Computed values

formula, space group, system, method, Bader charge on Rh at the saddle point [e], transition-state rhodium magnetic moment [μB], relaxation volume at the saddle point [Å^3], closest Rh-C contact in the saddle-point configuration [Å], closest Rh-Ti contact in the saddle-point configuration [Å]
titanium monocarbide, No. 225, "vacancy-mediated migration of Rh, on C's site, paired with a vacancy of C", r2SCAN, -0.58, 0, 19.5, 2.04, 2.20